Computed values

crystal, symmetry, functional, calculated band-gap energy [eV], observed
Zr2Te, C2/m, r²SCAN+rVV10, 0.00, -
monoclinic K6Tl2Sb3, No. 15, r²SCAN+rVV10, 0.38, -
tetragonal CeFeSiN, No. 129, HSE06, 0.00, -
K3Ce2AcS6, C2/m, r²SCAN+rVV10, 1.01, -
orthorhombic ZnMn2O4, No. 70, HSE06, 2.93, "ZnMn2O4 (spinel, I41/amd): band gap 1.7 eV (p-type)"
tetragonal CeZnGeO, No. 129, HSE06, 0.00, -
monoclinic BaTeF, No. 12, HSE06, 2.24, -
monoclinic BaThWN4, No. 11, HSE06, 3.37, -
orthorhombic NaCoBr3, No. 40, HSE06, 4.01, -
monoclinic K2UBr4Cl2, No. 12, HSE06, 3.04, -
triclinic Na3LiTeO5, No. 2, HSE06, 4.30, -
Fr2NaNiF6, I4/mmm, HSE06, 3.13, -
trigonal CaTaAsO6, No. 163, HSE06, 4.57, -
rhombohedral ordered Sn0.25Ge0.75I2, No. 166, r²SCAN+rVV10, 1.97, -
hexagonal Sr2Pd3In, No. 194, r2SCAN, 0.00, -
monoclinic FrK4H5, No. 12, HSE06, 3.72, -